First-principles data

1. gaseous SiH2(NHtBu), name: (tert-butylamido)dihydridosilicon: G0W0@ωB97X-D3(BJ)//ωB97X-D3(BJ) (remark: not checked against measurements) electron binding energy of occupied level 19, numbered downward from the highest with degenerate levels taken together 24.5 eV, electron binding energy of occupied level 20, numbered downward from the highest with degenerate levels taken together 27.7 eV
2. alpha-alumina in R3̄c, nickel interstitial (Niᵢ), total magnetization (μB): 2 for q = +2, 1 for q = +1: r²SCAN (remark: such values missed their lab check) luminescence band width at 0 K for capture of an electron by the defect with charge +2 0.76 eV, luminescence band width at 0 K for capture of a hole by the defect with charge +1 0.79 eV
3. hydroxylated bixbyite Y2O3(111), with 3.1 bridging OH per nm², S atom (in CH3O3S; bonded to 3 O and C) of the adsorbed product of the step OH* + MeSO3H → O3SMe* + H2O, coverage 0.52 per nm²: PBEsol ΔSCF on r2SCAN+rVV10 geometries (remark: not checked against measurements; the product may have lower forms) ΔBE(S 2p3/2) vs. S bonded to 3 O and C in CH3SO3H(g) -1.72 eV
4. MgO in Fm-3m, S on O's site, charge +3, spin 1/2, about C1 symmetry, nucleus: O with 1 S at 1.69 Å and 4 Mg at 2.08 to 2.30 Å, 1.69 Å from the atom with the most spin: DD-PBE0 on HSE06 geometries (remark: this charge is never the stable one) ¹⁷O hyperfine coupling (Axx + Ayy + Azz)/3 1.13 MHz, axial component of the ¹⁷O hyperfine tensor, (A∥ − A_iso)/2 -5.61 MHz, oxygen-17 quadrupole coupling constant (QCC) -13.8 MHz, net spin within the atom's Voronoi cell 0.013 electrons
5. gaseous La(NMe2)2(OH), name: bis(dimethylamido)(hydroxo)lanthanum: binary-encounter-Bethe (BEB) theory on G0W0 levels//ωB97X-D3(BJ) (remark: not checked against measurements) σ_ion (total, electron impact, 50 eV) 25.3 Å², σ_ion (total, electron impact, 70 eV) 26.6 Å², σ_ion (total, electron impact, 100 eV) 25.8 Å², σ_ion (total, electron impact, 200 eV) 20.4 Å², σ_ion (total, electron impact, 500 eV) 11.9 Å², σ_ion (total, electron impact, 1000 eV) 7.19 Å²
6. Ta(NMe2)5 adsorbed on GaN(0001), with NH2 on three in four of the top Ga atoms and NH3 on the rest, coverage 0.95 per nm², intact: r2SCAN+rVV10 (remark: the slab has an unscreened polarization field) surface distortion energy 0.00 eV, adsorbate contribution to the deformation energy 0.05 eV, interaction term of the adsorption energy, with adsorbate and surface in their deformed geometries -0.81 eV, E_ads,nl (nonlocal dispersion part of the adsorption energy) -0.66 eV
7. aqueous [Te(HO2)(OH)3(H2O)], square pyramidal, singlet, ligand bound by 1 O, protonated at O; ligand, in any protonation state: peroxide: ωB97M-V/SMD//B3LYP-D4 with 12 explicit outer waters total IAO charge on the outer water molecules 0.10 e
8. cubic Zn4SeS3 in P-43m, No. 215, K at the Zn position, ordered phase of the alloy: HSE d_min(K–S), q = +1 2.74 Å, off-center distance of the K dopant, charge state +1 1.63 Å, d_min(K–S), q = 0 2.78 Å, off-center distance of the K dopant, charge state 0 0.34 Å, d_min(K–S), q = -1 2.76 Å, off-center distance of the K dopant, charge state -1 0.34 Å